Calculated properties

Ti5CrN6 (space group C2/m), (010) surface, 13.3 Å film | BLYP (remark: not the ground state) | workfunction 2.72 eV
rutile VO2 (space group P42/mnm), (110) surface, 6.4 Å film | DFT-PBEsol | workfunction 5.25 eV [experiment: VO2 (P21/c): work function 4.81 eV]